Calculations on Hf8Si [I4/mmm] with r2SCAN yield an a-axis length of 9.386 Å and a cell length c of 4.270 Å.